r2SCAN predicts that Ca2Pd3Pt (R-3m) has a 400–700 nm absorption cross section per volume of a sphere in water in the small-particle limit of 21 μm²/μm³ and a 700–1350 nm absorption cross section per volume of a sphere in water in the small-particle limit of 4.4 μm²/μm³.
r2SCAN gives BaCuIn (Pnma) a 400–700 nm absorption cross section per volume of a sphere in water in the small-particle limit of 17 μm²/μm³ and a 700–1350 nm absorption cross section per volume of a sphere in water in the small-particle limit of 4.5 μm²/μm³.
r2SCAN predicts that Ir2TiZn (Fm-3m) has a 400–700 nm absorption cross section per volume of a sphere in water in the small-particle limit of 8.2 μm²/μm³ and a 700–1350 nm absorption cross section per volume of a sphere in water in the small-particle limit of 2.3 μm²/μm³.
r2SCAN gives TaAu (P4/nmm) a 400–700 nm absorption cross section per volume of a sphere in water in the small-particle limit of 14 μm²/μm³ and a 700–1350 nm absorption cross section per volume of a sphere in water in the small-particle limit of 5.9 μm²/μm³.